Calculated properties

At the SevenNet-0 (machine-learned potential) level, Ga3AlNP3 (Amm2, No. 38) shows an atomic volume of 18.3 A^3/atom.
At the LDA+SOC level, TiRuPtCu (Pmmm, No. 47) (at 6 GPa) shows a mean density of states in a window of roughly ±0.2 eV centred on EF of 0.885 states/eV per atom and an average Fermi velocity of 2.666 10⁵ m/s.
According to HSEsol, Fe9Al2Ga (C2/m, No. 12) (Immm order) (remark: doubtful: the cells may be in different spin or electronic states, so their differences needn't come from the stated change) has a mean density of states in a window of roughly ±0.4 eV centred on EF of 0.402 states/eV per atom, a spin polarization near EF of -43.62 % and a maximum atom-resolved spin moment of 2.927 μB.
According to MACE-MPA-0 (machine-learned potential), LaIr2Zn2 (I4/mmm) (+5.4% shear strain between [100] and [001]) has an E_strained − E_unstrained of 1.341 meV/atom and a shear component of the stress tensor of 0.572 GPa.
In experiments on AgGaSe2 (I-42d), the band gap is 1.8 eV. According to HSE06 hybrid DFT, AgGaSe2 (silver selenogallate) (Cm, No. 8) has a theoretical band gap Eg of 0.00 eV.
According to PBEsol+SOC, V5RuFe4 (P4/mmm, No. 123) has a net magnetization of 0.36 μ_B/atom.
According to r2SCAN meta-GGA, RuCuAl3 (I4mm, No. 107) (+2.25% shear strain between [110] and [001]) has an average nearest-neighbor distance of 2.536 angstrom, a minimum first-shell distance around Ru of 2.525 angstrom and a maximum first-shell bond length around ruthenium of 3.123 angstrom.
At the SCAN+rVV10 level, AgCu (R-3m, No. 166) (+0.75% uniaxial strain along [0001]) shows an atomic volume of 14.3 A^3/atom.